crystal, symmetry, system, method, remark, result
Sc1 Sn1 Te1, P4/nmm, -, DFT-LDA, -, average volume per atom 23.3 A^3/atom
Se5 Te1 Zr3, P3m1, -, r2SCAN+D3(BJ), -, average volume per atom 26.4 A^3/atom
B2CS, I-42d, -, MACE-MPA-0 (machine-learned potential), -, stiffness matrix element C44 162.6 GPa; ν (Hill average) 0.246; longitudinal sound speed in the polycrystalline material 11.14 km s⁻¹; transverse elastic wave velocity in the polycrystal 6.463 km s⁻¹; θ_D from the mean sound velocity 1017 K
Ga2 S1 Te3 Tl2, P3m1, -, rVV10, -, bulk modulus 26 GPa
Al3 Hf2 Zr2, P6/mmm, -, DFT (r2SCAN), -, lattice parameter a 5.384 Å; cell parameter along the c axis 5.419 Å; crystal density 7.573 g/cm^3; mean distance to the closest neighbouring atom 2.792 Å
Yb2BiTe, R-3m, -, hybrid DFT (HSE06), -, enthalpy of formation -1.21 eV/atom
Cu3 Ge2 Ir4, P-3m1, -, DFT (r2SCAN), -, softest optical mode frequency at q = 0 (negative if unstable) 80.65 cm⁻¹
Ag1 Ca2 Cd1, P4/mmm, -, optB88-vdW, -, enthalpy of formation -0.38 eV/atom
Nb1 Ta5, P4/mmm, -, DFT (r2SCAN), -, average volume per atom 18.0 A^3/atom
In2 Mg2 Sr1, I4/mmm, -, hybrid DFT (HSE06), -, average volume per atom 28.8 A^3/atom
Ag4 Au1 Sn1, C2, uniaxial strain ε = -2.4% along [001], DFT (r2SCAN), -, softest optical mode frequency at q = 0 (negative if unstable) 60.80 cm⁻¹
NbWAu8, Cmmm, -, DFT (r2SCAN), without LO-TO splitting, highest Γ-point phonon frequency 210 cm⁻¹
Pd2 Pt1 Ti1, P4/mmm, -, DFT-LDA, -, softest optical mode frequency at q = 0 (negative if unstable) 125.8 cm⁻¹
Ba2 F2 O1 Se2 V2, I4/mmm, uniaxial strain ε = -1.5% along [100], DFT (PBEsol), not the ground state; doubtful, mean density of states in a window of roughly ±0.2 eV centred on E_F 0.387 states/eV per atom; spin polarisation of the electronic states near the Fermi level -14.66 %; largest local spin magnetic moment μ_spin 1.573 μB; energy relative to the unstrained structure -23.00 meV/atom; axial stress under uniaxial loading (tensile positive) -3.189 GPa
gupeiite (triiron silicide), -, "ε = -3.6% along [110], all other strain components zero", r2SCAN+rVV10, doubtful, energy relative to the unstrained structure 15.87 meV/atom
Cr1 Ge1 S2, R-3m, -, DFT (PBEsol), not the ground state, enthalpy of formation -0.38 eV/atom